First-principles data

PBE predicts that GeSi3 (P3m1, #156) has a lowest optical-branch frequency at the BZ center (negative for an imaginary mode) of 87.67 cm^-1.